Simulation summary

Within transition-state theory on optB88-vdW//r²SCAN+rVV10, aniline adsorbed on Si0.5Ge0.5(100), with OH on each dimer's Si and H on its Ge, on alternate sides of the row (1.22 nm² cell, gas at 10 Pa) (remark: not checked against measurements; one random arrangement of the alloy) is found to have a log10(equilibrium coverage) of the molecularly adsorbed species at 250 °C, as a fraction of sites and with reactions neglected of -6.0.
The model's 33 Zr atoms bonded to seven O in the monoclinic ZrO2(010) in a stack of TiN(001)/monoclinic ZrO2(010)/TiN(001) capacitor was studied in PBEsol on r²SCAN geometries (remark: atoms' shifts narrowly missed their lab check; one small model of the interface; the stack has a lower, rebuilt form; the stack's own moments are left out; the shift's zero is unsure by a few tenths of an eV), where its initial-state ⟨ΔBE⟩ of Zr 3d vs. the monoclinic ZrO2(010) average at 3–5.5 Å from the metal equals 0.11 eV, its lowest Zr 3d binding-energy shift in the initial-state approximation, with respect to the average for atoms 3–5.5 Å from the metal in monoclinic ZrO2(010) equals -0.36 eV and its max ΔBE_initial(Zr 3d) vs. the m-ZrO2(010) average at 3–5.5 Å from the metal equals 0.41 eV.
Within transition-state theory on r²SCAN+rVV10, HfCl4 adsorbed on a full inhibitor layer of acetic acid (bound by AcOH + OH* → C2H3O2* + H2O; 5.6 per nm²), less one molecule per cell, on native copper oxide modeled as Cu2O(100) with 5.6 bridging OH nm⁻² (1.43 nm² cell, gas at 10 Pa) (remark: not checked against measurements; with estimated vibrations) is found to have a log10(equilibrium coverage) of the molecularly adsorbed species at 250 °C, as a fraction of sites and with reactions neglected of 0.0.
the aqueous reaction Zn(OH)(H2O)2-OZn(OH)(H2O)2 + HBr (Zn-O scission, cluster model of In, Ga, Zn or Sn oxide, e.g. IGZO, ITO) (3 further explicit waters, etchant at 1 mol/L, its parts already together, a path on which the metal first binds the new group) was studied in r²SCAN-D4/SMD//B3LYP-D4 (remark: this method missed its lab check; includes the metal's uptake of water; the metal may hold too few waters; forms with a further bridge, which can be much lower, were left out), where its G_rel of the reactant complex (RC) at 25 °C, with the infinitely separated reactants set to zero equals -60.4 kJ mol⁻¹, its free energy ΔG at 25 °C of the first activated complex, in which Zn-Br forms as Zn-O breaks, taking the separated reactants as zero equals -42.7 kJ mol⁻¹, its G_rel of the intermediate after coordination of a new non-water ligand to the metal and before bond cleavage (25 °C, reference: separated reactants) equals -86.9 kJ mol⁻¹, its Gibbs energy of the second transition state relative to the separated reactants (Zn-O forms and Zn-O breaks, 25 °C) equals -50.8 kJ/mol and its ΔG_PC relative to isolated reactants (T = 25 °C) equals -76.5 kJ mol⁻¹.
A Cu substitutional on Si in 4H-SiC (4H polytype, charge 0, spin 3/2, on the hexagonal site of Si, about C3v symmetry, nucleus: Si with 4 C at 1.86 to 1.90 Å, 3.1 Å from the atom with the most spin, mean of 3 alike) was studied in DD-PBE0 on HSE06 geometries, where its site spin magnetisation (Voronoi-cell integration) equals 0.013 electrons.
the gas-phase dissociative ionization e⁻ + AlMe(OiPr) → AlMe + OiPr⁺ (rearranged) + 2 e⁻ was studied in CCSD(T)//ωB97X-D3(BJ) (remark: not checked against measurements), where its thermochemical threshold at 0 K equals 9.12 eV.
A surface O atom (bonded to H and Zn, and to C of the adsorbate; donating an H bond to O; 0.6 Å above the adsorbate-free surface's top heavy atom) beside intact adsorbed acetic acid on hydroxyl-terminated wurtzite ZnO(0001) with bridging OH at a surface density of 5.6 nm⁻² (coverage 0.92 per nm²) was studied in r²SCAN ΔSCF on r²SCAN+rVV10 geometries (remark: the slab has an unscreened polarization field; the slab's own field lowers the top's lines by roughly 0.2 eV against the substrate's; at best metastable, as a reacted form is lower; a bond of the surface opens), where its BE(O 1s) relative to E_vac of the surface prior to adsorption (single-line experimental calibration) equals 535.08 eV, its O 1s binding energy shift relative to the substrate peak equals 1.80 eV and its initial-state term of ΔE_B(O 1s) relative to the substrate line equals 0.64 eV.
Within r²SCAN+rVV10, a shorted capacitor of polar (Pca21) HfO2 (001) between V-ended VN(111) electrodes (8 cation planes thick, rock-salt VN strained to fit the film, abrupt single-domain model, polarization counted from cubic fluorite, planes counted from the interface that the polarization points away from) (remark: not checked against measurements) is found to have an average Bader charge of the cations in cation plane 7 of 2.65 e and an average Bader charge of the cations in cation plane 8 of 2.15 e.